[GGA-PBE] monoclinic Sc2GaAlO6 (space group Cm, no. 8): energy of formation = -2.9 eV/atom
[DFT-LDA] orthorhombic KYCu2O4 (space group Amm2, no. 38): energy of formation = -1.8 eV/atom
[GGA-PBE] tetragonal BaSc2HfO6 (space group P4/mmm, no. 123): energy of formation = -2.8 eV/atom
[PBE+D3(BJ)] trigonal In4TeSe2S (space group P3m1, no. 156): energy of formation = -0.4 eV/atom
[PBE+D3(BJ)] tetragonal CuSn2ZnO4 (space group P4/nmm, no. 129): energy of formation = -1.0 eV/atom
[GGA-PBE] dolomite-type BaB2SnO6: energy of formation = -2.4 eV/atom
[GGA-PBEsol] Mg3PSb (space group Pmm2): energy of formation = -0.4 eV/atom
[RPBE] hexagonal Ti2Sn (space group P63/mmc, no. 194) (remark: doubtful: it includes the strain energy of another functional's geometry): energy of formation = -0.3 eV/atom
[PET-MAD-S 1.6 (machine-learned potential)] monoclinic Sc4InGaN6 (space group C2/m, no. 12): energy of formation = -1.5 eV/atom
[r2SCAN meta-GGA] HfTiSiGeTe8, atomically thin sheet (remark: doubtful: it includes the strain energy of another functional's geometry): energy of formation = -0.4 eV/atom
[DFT-LDA] SnZnTe2 (space group P-6m2): energy of formation = -0.1 eV/atom
[RPBE] orthorhombic Zn5SSe3Te (space group Imm2, no. 44): energy of formation = -0.6 eV/atom
[BLYP] tetragonal Ta2In3 (space group P4/m, no. 83): energy of formation = 0.4 eV/atom
[DFT-LDA] tetragonal NdAlGe (space group I41md, no. 109): energy of formation = -0.6 eV/atom
[GGA-PBE] AgSbHf2O6 (space group R3): energy of formation = -2.4 eV/atom
[GGA-PBE] hexagonal Nb2SSe3 (space group P-6m2, no. 187) (remark: doubtful: it includes the strain energy of another functional's geometry): energy of formation = -0.9 eV/atom